First-principles data

crystal; space group; method; result
CuAlCl4; P-42c, tetragonal; r2SCAN+rVV10; "theoretical density 2.75 g/cm3; energy above the convex hull of competing phases 7 meV atom⁻¹; cohesive energy 3.63 eV atom⁻¹"
Li5OBr3; P4/mmm; r2SCAN meta-GGA; "theoretical density 3.18 g/cm3; cohesive energy 3.37 eV atom⁻¹"
LaCo2B2; I4/mmm, tetragonal; r2SCAN+rVV10; "theoretical density 7.08 g/cm3; energy above the convex hull of competing phases -50 meV atom⁻¹; cohesive energy 5.80 eV atom⁻¹; density of states at the Fermi energy 0.40 per eV per atom"
(HF)4(ClF); P1, triclinic; r2SCAN+D4; "theoretical density 1.91 g/cm3; energy above the convex hull of competing phases 50 meV atom⁻¹"
Cu2ZrS3; Pmma, orthorhombic; r2SCAN meta-GGA; "theoretical density 4.82 g/cm3; energy above the convex hull of competing phases 49 meV atom⁻¹; cohesive energy 4.71 eV atom⁻¹"
TlCuTiTe3; P21/m, monoclinic; r2SCAN meta-GGA; "theoretical density 6.93 g/cm3; energy above the convex hull of competing phases 5 meV atom⁻¹; cohesive energy 3.47 eV atom⁻¹"
LaPdSn; P-62m; DFT (PBE); "theoretical density 8.28 g/cm3; energy above the convex hull of competing phases -75 meV atom⁻¹; cohesive energy 4.64 eV atom⁻¹; density of states at the Fermi energy 0.28 per eV per atom"
HgUO4; Cmmm, orthorhombic; r2SCAN meta-GGA; "theoretical density 8.96 g/cm3; energy above the convex hull of competing phases -3 meV atom⁻¹; cohesive energy 5.18 eV atom⁻¹"